Calculated properties

crystal; system; theory; remark; mean initial-state O 1s binding-energy shift (relative to the same atoms without the defect) [eV]
amorphous In-Ga-Zn oxide (In:Ga:Zn = 1:3:2); "13 non-hydroxyl O atoms (those within 4 Å of the defect) at interstitial H (charge +1; as a hydroxyl; nearest metals Ga at 2.4 Å, Zn at 2.6 Å, Ga at 2.7 Å, Ga at 2.9 Å and Zn at 3.0 Å)"; r2SCAN; "not checked against measurements; a learned potential made the glass; without the cell's charged background, about 0.2 eV higher per unit of positive charge"; 0.06